Relaxed structures from a DFT study of interstitial O at the As core of the 90° Shockley partial in GaAs (F-43m)

They can include metastable forms and reference structures, such as a clean host or a free molecule. Learned potentials proposed many of the starting structures, and made any amorphous part.

The defect in the dipole's cell (As288Ga288O, charge -3, net moment 1 μB), relaxed in r2SCAN:
577
Lattice="19.6274 -19.6999 0.0151 21.968 19.6999 -0.0305 0 0 16.0337" pbc="T T T"
As 20.432 -16.826 0.047
Ga 22.72 -15.995 0.035
As 15.67 -13.544 0.032
As 22.62 -13.538 0.023
Ga 17.99 -12.721 0.03
Ga 24.899 -12.674 0.009
As 10.981 -10.298 0.028
As 17.965 -10.259 0.021
As 24.869 -10.234 0.004
Ga 13.307 -9.442 0.009
Ga 20.285 -9.437 0.016
As 20.322 -6.98 0.014
Ga 15.698 -6.152 0.009
Ga 8.604 -6.126 0.021
Ga 22.64 -6.148 0.005
As 8.514 -3.666 0.028
As 15.825 -3.693 0.003
As 22.757 -3.695 0.007
Ga 31.785 -3.127 -0.002
Ga 3.829 -2.863 0.035
Ga 18.186 -2.876 0.007
As 18.518 -0.43 0.004
As 38.209 -0.447 0.047
Ga 20.842 0.416 -0.008
As 35.424 2.823 0.044
As 7.629 2.885 -0.005
As 21.123 2.868 -0.006
As 14.35 3.006 -0.006
Ga 37.74 3.696 0.028
Ga 16.633 3.754 -0.001
As 16.705 6.189 -0.008
As 23.575 6.158 -0.01
Ga 32.941 6.891 0.013
Ga 18.999 6.997 -0.003
Ga 25.906 6.978 -0.012
As 19.022 9.443 -0.001
As 25.945 9.441 -0.01
Ga 21.324 10.261 -0.009
Ga 28.274 10.26 -0.011
As 21.295 12.712 -0.007
As 28.252 12.726 -0.01
Ga 23.594 13.545 -0.002
As 23.497 16 0.003
Ga 18.867 16.789 -0.003
As 3.478 -0.411 0.122
Ga 1.141 0.418 0.094
Ga 7.919 0.402 0.071
As 32.18 -0.72 0.18
Ga 13.875 0.623 0.28
As 34.401 -0.802 1.317
Ga 11.638 0.618 1.318
As 12.241 -3.578 1.863
Ga 35.076 -3.113 1.912
As 28.643 -0.442 1.947
As 10.963 2.941 1.904
Ga 8.699 7.024 1.95
As 19.164 -13.538 2.035
As 26.043 -13.498 1.998
Ga 14.45 -12.775 2.04
Ga 21.47 -12.714 2.026
As 14.46 -10.285 2.024
As 21.439 -10.259 2.019
As 28.297 -10.249 1.988
Ga 30.603 -9.491 1.995
Ga 9.818 -9.413 2.027
Ga 16.792 -9.447 2.028
Ga 23.741 -9.421 2.014
As 30.583 -7.072 1.998
As 16.835 -6.976 2.029
As 23.772 -6.972 2.011
As 9.833 -6.914 2.021
Ga 32.898 -6.387 2.001
Ga 19.173 -6.158 2.02
Ga 12.179 -6.065 1.953
Ga 26.079 -6.15 2
As 32.854 -3.995 1.996
As 5.044 -3.669 2.041
As 19.297 -3.699 2.026
As 26.171 -3.7 2
Ga 21.637 -2.86 2.012
Ga 28.485 -2.899 1.999
Ga 14.681 -2.817 1.988
As 21.916 -0.41 2.018
Ga 17.487 0.404 2.034
Ga 24.261 0.427 1.989
Ga 30.933 0.352 2.004
As 31.647 2.752 2.019
As 4.244 2.874 2.022
As 17.706 2.863 2.001
As 24.595 2.875 1.99
Ga 20.009 3.695 2.004
Ga 26.967 3.678 1.969
Ga 6.494 3.763 1.975
Ga 13.206 3.832 1.971
As 34.106 5.992 2.025
As 27.067 6.149 1.986
As 20.123 6.153 1.998
As 13.266 6.252 1.995
Ga 29.42 6.946 1.98
Ga 15.574 6.992 1.997
Ga 22.435 6.982 1.996
As 15.583 9.426 1.993
As 22.476 9.44 1.995
As 29.456 9.434 1.988
Ga 17.868 10.261 2.002
Ga 24.791 10.271 1.996
As 17.833 12.714 2.003
As 24.772 12.732 2
Ga 20.128 13.518 1.994
Ga 27.09 13.569 2.002
As 20.035 15.967 1.993
Ga 22.304 16.823 2.003
As 21.952 19.277 2.041
As 16.968 -16.81 2.071
Ga 19.277 -15.993 2.052
Ga 7.362 -2.793 2.077
As 15.198 -0.404 2.065
Ga 4.679 0.428 2.097
Ga 39.246 0.442 2.056
Ga 34.165 3.425 2.133
As 7.059 -0.335 2.222
As 33.863 0.353 3.339
As 11.751 -0.362 3.643
Ga 11.194 -2.754 3.923
Ga 9.858 3.818 3.935
As 9.849 6.25 3.945
Ga 22.736 -15.989 4.043
As 15.678 -13.542 4.044
As 22.623 -13.536 4.031
Ga 17.995 -12.718 4.039
Ga 24.913 -12.701 4.018
As 10.975 -10.289 4.03
As 17.97 -10.261 4.029
As 24.876 -10.253 4.016
Ga 13.294 -9.414 4.019
Ga 20.288 -9.437 4.023
Ga 27.173 -9.436 4.001
As 20.328 -6.982 4.019
As 27.179 -7 4.007
As 13.32 -6.918 3.995
Ga 29.482 -6.229 4.009
Ga 15.674 -6.124 4.032
Ga 22.643 -6.143 4.014
Ga 8.681 -6.013 4.033
As 29.508 -3.8 4.014
As 15.769 -3.655 4.041
As 22.762 -3.691 4.012
As 36.223 -3.648 4.014
As 8.71 -3.502 4.043
Ga 31.822 -3.142 4.012
Ga 3.804 -2.874 4.033
Ga 18.15 -2.86 4.028
Ga 25.082 -2.856 4.006
As 31.832 -0.723 3.99
As 3.465 -0.418 4.04
As 25.343 -0.406 4.005
Ga 1.145 0.422 4.035
Ga 20.822 0.417 4.044
Ga 27.671 0.423 4.004
As 14.277 2.873 3.959
As 21.132 2.868 4.008
As 28.08 2.863 4
As 7.577 3.007 4.004
Ga 30.478 3.638 4.008
Ga 16.575 3.679 3.998
Ga 23.466 3.704 3.999
As 16.682 6.133 3.995
As 30.564 6.117 3.999
As 23.586 6.166 3.998
Ga 32.925 6.907 4
Ga 12.14 7.04 4
Ga 18.979 6.966 4
Ga 25.92 6.99 3.993
As 19.013 9.421 3.995
As 12.136 9.466 3.996
As 25.968 9.461 3.997
Ga 14.451 10.215 4.006
Ga 21.316 10.247 3.998
Ga 28.302 10.298 3.993
As 14.434 12.642 4.008
As 21.286 12.701 3.998
As 28.313 12.784 3.998
Ga 23.584 13.532 4
Ga 16.676 13.565 3.999
As 23.479 15.986 4.002
Ga 18.899 16.785 4.001
As 20.448 -16.823 4.052
As 38.207 -0.474 4.079
As 18.483 -0.413 4.089
Ga 14.048 0.396 4.053
Ga 37.782 3.707 4.072
As 35.522 2.76 4.189
Ga 8.088 0.62 4.306
Ga 35.884 0.151 4.633
Ga 10.32 0.61 5.342
As 10.942 2.936 5.915
As 19.164 -13.544 6.044
As 26.055 -13.482 6.034
Ga 14.45 -12.776 6.043
Ga 21.469 -12.715 6.038
As 14.458 -10.287 6.021
As 21.437 -10.259 6.029
As 28.331 -10.218 5.999
Ga 16.791 -9.456 6.031
Ga 9.816 -9.414 6.033
Ga 23.74 -9.418 6.017
Ga 30.636 -9.413 6.012
As 16.842 -6.989 6.022
As 23.771 -6.967 6.018
As 30.654 -6.975 6.013
As 9.83 -6.916 6.036
Ga 19.177 -6.166 6.023
Ga 32.967 -6.185 6.019
Ga 12.174 -6.066 6.017
Ga 26.08 -6.142 6.012
As 5.016 -3.7 6.027
As 19.306 -3.709 6.018
As 26.176 -3.692 6.012
As 32.983 -3.736 6.042
As 12.227 -3.575 6.015
Ga 21.645 -2.869 6.018
Ga 28.487 -2.876 6.024
Ga 7.32 -2.812 6.026
As 21.949 -0.421 6.026
As 28.758 -0.43 6.002
Ga 24.268 0.432 6.018
As 31.656 2.764 5.988
As 4.244 2.886 6.035
As 17.683 2.86 6.013
As 24.589 2.881 6.011
Ga 34.098 3.553 6.049
Ga 13.23 3.728 5.974
Ga 20.001 3.685 6.009
Ga 26.947 3.7 6.012
Ga 6.505 3.774 6.033
As 20.118 6.147 6.004
As 34.081 6.057 6.022
As 13.256 6.178 5.988
As 27.061 6.165 6.006
Ga 8.719 7.039 5.965
Ga 15.561 6.959 5.998
Ga 22.433 6.973 6.004
Ga 29.409 6.972 6.003
As 15.587 9.395 5.998
As 22.473 9.432 6.002
As 29.449 9.451 6.004
Ga 17.868 10.251 5.99
Ga 24.788 10.257 6.002
As 17.84 12.705 5.982
As 24.761 12.716 6.002
Ga 20.136 13.518 6.004
Ga 27.076 13.545 5.998
As 20.042 15.963 6.012
Ga 22.316 16.817 6.011
As 22.057 19.279 6.034
As 17.006 -16.851 6.08
Ga 19.295 -16 6.068
Ga 14.635 -2.787 6.067
Ga 35.212 -2.718 6.089
As 6.769 -0.399 6.105
Ga 31.128 0.308 6.105
Ga 4.493 0.421 6.075
Ga 17.304 0.414 6.087
Ga 39.348 0.396 6.063
As 14.912 -0.334 6.209
O 35.457 -0.787 6.253
As 10.205 -0.387 7.646
Ga 10.82 -2.778 7.923
Ga 9.872 3.79 7.934
As 15.64 -13.613 8.042
As 22.63 -13.532 8.039
Ga 17.962 -12.754 8.043
Ga 24.909 -12.662 8.026
As 10.973 -10.28 8.044
As 17.952 -10.284 8.037
As 24.884 -10.221 8.021
Ga 13.302 -9.441 8.026
Ga 20.274 -9.449 8.033
Ga 27.186 -9.408 8.001
As 13.35 -6.962 8
As 20.317 -6.988 8.032
As 27.209 -6.968 8.009
Ga 15.697 -6.153 8.027
Ga 29.515 -6.169 8.013
Ga 8.601 -6.123 8.041
Ga 22.636 -6.15 8.026
As 8.512 -3.663 8.046
As 15.825 -3.694 8.021
As 22.756 -3.695 8.028
As 29.576 -3.737 8.011
As 36.28 -3.744 8.038
Ga 3.833 -2.866 8.047
Ga 18.185 -2.876 8.027
Ga 25.08 -2.856 8.021
Ga 31.844 -2.866 8.025
As 32.391 -0.516 7.954
As 38.229 -0.457 8.045
As 18.521 -0.431 8.027
As 25.351 -0.406 8.024
Ga 35.781 0.097 7.967
Ga 20.847 0.415 8.025
Ga 27.687 0.414 8.021
As 35.363 2.629 7.973
As 7.632 2.889 8.013
As 21.126 2.867 8.018
As 28.099 2.859 8.01
As 14.353 3.006 8.01
Ga 30.509 3.635 8.001
Ga 37.671 3.602 8.017
Ga 23.461 3.698 8.023
Ga 16.636 3.752 8.015
As 30.564 6.118 8.008
As 9.842 6.226 7.964
As 16.709 6.187 8.008
As 23.577 6.158 8.014
Ga 32.917 6.917 8.026
Ga 12.137 7.013 7.986
Ga 19.001 7 8.004
Ga 25.909 6.975 8.019
As 12.135 9.447 7.991
As 19.024 9.449 7.997
As 25.946 9.439 8.013
Ga 14.445 10.209 7.991
Ga 21.327 10.261 8.007
Ga 28.273 10.258 8.017
As 14.437 12.636 7.991
As 21.298 12.711 8.009
As 28.251 12.724 8.012
Ga 16.698 13.511 7.986
Ga 23.597 13.542 8.01
As 23.501 15.994 8.015
Ga 18.91 16.805 8.025
As 20.456 -16.827 8.069
Ga 22.737 -15.989 8.055
As 3.502 -0.412 8.126
Ga 1.176 0.418 8.09
Ga 7.919 0.404 8.088
Ga 13.875 0.624 8.296
Ga 11.637 0.619 9.332
As 12.239 -3.577 9.879
Ga 31.143 0.302 9.852
As 10.964 2.942 9.92
As 19.161 -13.544 10.045
As 26.05 -13.491 10.014
Ga 14.444 -12.791 10.042
Ga 21.467 -12.715 10.038
As 14.458 -10.296 10.034
As 21.44 -10.259 10.033
As 28.31 -10.232 10.002
Ga 16.788 -9.454 10.041
Ga 30.615 -9.459 10.011
Ga 9.816 -9.409 10.05
Ga 23.743 -9.417 10.028
As 16.835 -6.981 10.045
As 23.78 -6.967 10.025
As 30.611 -7.035 10.013
As 9.83 -6.911 10.041
Ga 32.914 -6.282 10.002
Ga 19.171 -6.16 10.038
Ga 12.177 -6.064 9.97
Ga 26.09 -6.137 10.014
As 32.907 -3.887 9.983
As 19.299 -3.7 10.044
As 26.192 -3.689 10.018
Ga 21.639 -2.859 10.035
Ga 28.509 -2.869 10.009
Ga 14.679 -2.817 10.004
As 28.787 -0.426 10.011
Ga 39.317 0.409 10.038
As 31.667 2.745 9.992
As 4.25 2.877 10.044
As 17.706 2.862 10.018
As 24.605 2.874 10.027
Ga 34.124 3.443 9.996
Ga 20.008 3.697 10.022
Ga 26.981 3.674 10.039
Ga 6.498 3.768 9.994
Ga 13.206 3.832 9.986
As 34.096 5.992 10.003
As 27.069 6.147 10.025
As 20.123 6.155 10.009
As 13.267 6.252 10.009
Ga 29.422 6.94 10.033
Ga 8.706 7.037 9.966
Ga 15.575 6.993 10.01
Ga 22.435 6.984 10.017
As 15.587 9.426 10.003
As 22.475 9.442 10.014
As 29.456 9.43 10.021
Ga 17.875 10.254 10.002
Ga 24.79 10.273 10.017
As 17.845 12.698 9.997
As 24.771 12.733 10.019
Ga 20.133 13.521 10.013
Ga 27.088 13.569 10.022
As 20.049 15.966 10.025
Ga 22.316 16.817 10.019
As 22.008 19.272 10.029
As 16.962 -16.843 10.054
Ga 19.263 -15.999 10.055
As 5.041 -3.669 10.06
Ga 35.139 -2.963 10.059
Ga 7.359 -2.792 10.095
As 34.733 -0.581 10.063
As 15.194 -0.404 10.082
As 21.93 -0.409 10.05
Ga 4.678 0.43 10.116
Ga 17.483 0.404 10.052
Ga 24.284 0.424 10.052
As 7.057 -0.335 10.24
As 11.745 -0.362 11.657
As 32.244 -0.664 11.776
Ga 11.192 -2.754 11.939
Ga 35.962 0.343 11.914
As 15.673 -13.561 12.047
As 22.62 -13.537 12.044
Ga 17.988 -12.729 12.048
Ga 24.911 -12.7 12.032
As 10.981 -10.299 12.041
As 17.969 -10.268 12.041
As 24.878 -10.25 12.029
Ga 13.298 -9.416 12.028
Ga 20.287 -9.441 12.037
Ga 27.175 -9.427 12.012
As 20.331 -6.984 12.034
As 27.191 -6.989 12.018
As 13.321 -6.919 12.008
Ga 29.493 -6.195 12.012
Ga 15.674 -6.123 12.046
Ga 22.647 -6.143 12.028
As 29.525 -3.767 12.024
As 36.271 -3.791 12.045
As 22.772 -3.691 12.027
Ga 31.825 -3.026 11.979
Ga 18.15 -2.859 12.044
Ga 25.095 -2.849 12.026
As 25.432 -0.41 12.034
As 28.141 2.821 12.04
As 35.431 2.784 12.018
As 14.274 2.873 11.974
As 21.13 2.872 12.027
As 7.576 3.005 12.022
Ga 30.561 3.557 12.031
Ga 16.571 3.679 12.013
Ga 23.467 3.705 12.027
Ga 37.728 3.676 12.023
Ga 9.857 3.815 11.951
As 16.679 6.132 12.009
As 30.591 6.064 12.035
As 9.846 6.246 11.96
As 23.584 6.168 12.02
Ga 32.938 6.891 12.009
Ga 12.137 7.036 12.012
Ga 18.979 6.961 12.011
Ga 25.918 6.994 12.021
As 19.015 9.412 12.002
As 12.132 9.46 12.008
As 25.966 9.465 12.019
Ga 14.443 10.216 12.009
Ga 21.313 10.249 12.017
Ga 28.301 10.3 12.019
As 14.428 12.637 11.999
As 21.286 12.702 12.018
As 28.311 12.785 12.02
Ga 16.704 13.479 12.016
Ga 23.583 13.536 12.019
As 23.48 15.99 12.027
Ga 18.885 16.802 12.021
As 20.431 -16.825 12.064
Ga 22.724 -15.991 12.059
Ga 8.68 -6.014 12.053
As 15.768 -3.654 12.056
As 8.707 -3.501 12.062
Ga 3.802 -2.872 12.054
As 3.46 -0.417 12.062
As 18.479 -0.412 12.106
As 38.283 -0.442 12.055
Ga 27.828 0.35 12.122
Ga 1.137 0.42 12.058
Ga 14.042 0.396 12.069
Ga 20.817 0.419 12.062
Ga 8.079 0.617 12.327
Ga 10.314 0.607 13.36
As 34.891 -0.45 13.908
As 10.939 2.932 13.931
As 26.043 -13.493 14.05
Ga 14.488 -12.738 14.048
As 14.476 -10.261 14.034
As 21.435 -10.261 14.044
As 28.31 -10.242 14.013
Ga 9.823 -9.428 14.048
Ga 16.805 -9.441 14.043
Ga 23.737 -9.421 14.03
Ga 30.611 -9.45 14.024
As 16.85 -6.978 14.036
As 23.771 -6.972 14.032
As 30.609 -7.024 14.021
Ga 32.917 -6.276 14.016
Ga 19.184 -6.16 14.037
Ga 12.175 -6.069 14.032
Ga 26.079 -6.146 14.021
As 32.892 -3.859 14.007
As 5.014 -3.695 14.047
As 19.311 -3.705 14.032
As 26.181 -3.703 14.024
As 12.227 -3.577 14.03
Ga 21.65 -2.866 14.029
Ga 35.108 -2.91 14.002
Ga 7.318 -2.811 14.046
Ga 28.468 -2.809 14.01
As 29.079 -0.466 14.043
As 21.957 -0.418 14.033
Ga 32.471 0.327 13.966
Ga 24.285 0.421 14.009
As 31.863 2.754 14.031
As 17.677 2.862 14.028
As 24.608 2.875 14.023
Ga 34.205 3.615 14.033
Ga 13.228 3.724 13.989
Ga 19.994 3.689 14.024
Ga 26.979 3.691 14.017
Ga 6.495 3.766 14.049
As 34.14 6.097 14.027
As 13.252 6.173 14.002
As 20.111 6.151 14.022
As 27.07 6.158 14.021
Ga 8.707 7.021 13.98
Ga 15.555 6.956 14.011
Ga 22.426 6.977 14.02
Ga 29.425 6.951 14.017
As 15.581 9.391 14.005
As 22.468 9.434 14.02
As 29.456 9.436 14.021
Ga 17.878 10.209 14.011
Ga 24.782 10.264 14.02
As 17.86 12.645 14.001
As 24.758 12.722 14.022
Ga 20.131 13.522 14.023
Ga 27.073 13.551 14.016
As 20.038 15.975 14.029
Ga 22.313 16.824 14.036
As 16.956 -16.834 14.079
Ga 19.262 -16.001 14.072
As 19.159 -13.543 14.058
Ga 21.466 -12.719 14.051
As 9.833 -6.926 14.052
Ga 14.633 -2.788 14.083
As 6.758 -0.4 14.129
Ga 4.477 0.417 14.102
Ga 17.297 0.416 14.101
Ga 39.327 0.416 14.076
As 4.231 2.881 14.052
As 22.039 19.285 14.064
As 14.906 -0.334 14.225
As 10.206 -0.388 15.664
Ga 10.821 -2.78 15.939
Ga 27.719 0.354 15.87
Ga 35.925 0.429 15.873
Ga 9.869 3.784 15.95
Ga 27.171 -9.432 16.018
As 13.352 -6.962 16.017
As 27.181 -6.996 16.026
Ga 29.483 -6.219 16.027
As 29.485 -3.791 16.011
As 36.264 -3.826 15.967
Ga 25.079 -2.857 16.02
As 25.359 -0.413 16.014
As 28.122 2.818 16.004
Ga 30.544 3.573 16.006
Ga 23.458 3.698 16.019
As 30.588 6.075 16.01
As 9.836 6.217 15.98
Ga 12.133 7.001 16.003
As 12.126 9.431 16.005
Ga 14.439 10.185 16.006
As 14.425 12.606 15.999
Ga 16.705 13.442 15.991
